crystal; symmetry; system; theory; lattice constant a_avg expressed for the parent unit cell [Å]
wolfram; Im-3m, no. 229; ordered alloy with Mo on 1 of 16 W sites, neutral W15Mo cell of symmetry Pm-3m; DFT-PBEsol; 3.152
molybdenum; Im-3m, no. 229; ordered alloy with Ir on 1 of 16 Mo sites, neutral Mo15Ir cell of symmetry Pm-3m; DFT-r2SCAN; 3.145